formula; case; functional; remark; migration barrier [eV]
hexagonal GeO2; vacancy-assisted diffusion of substitutional C on O sites, path: the lowest for long-range travel, charge 0; DFT-HSE06; not checked against measurements; 2.72